Simulation summary

compound	symmetry	theory	result
Ca16Mg12Zn	No. 8	r²SCAN	EFG V_zz (Zn) 1.10 ×10²¹ V/m²; quadrupole asymmetry parameter for zinc 0.74; Zn quadrupolar coupling constant C_Q (absolute value) 3.24 MHz; highest Zn NQR frequency 0.893 MHz
Er3Co11B4	No. 191	r²SCAN	EFG V_zz (B) -0.30 ×10²¹ V/m²; quadrupole asymmetry parameter for boron 0.00; B quadrupolar coupling constant C_Q (absolute value) 0.291 MHz; highest B NQR frequency 0.145 MHz